Simulation summary

crystal & system & theory & remark & Ru 3d5/2 chemical shift referenced to the substrate's own Ru 3d5/2 line [eV] \\
\hline
bare RuAl(110) surface & surface Ru atom (bonded to 6 Al and 4 Ru, and to Cl of the adsorbate; 0.2 Å above the adsorbate-free surface's top heavy atom; one of 4 alike) beside intact adsorbed TaCl5, coverage 1.00 per nm² & PBEsol ΔSCF on r2SCAN+rVV10 geometries & its lab check passed, but had no case like this; at best metastable, as a reacted form is lower & 0.26 \\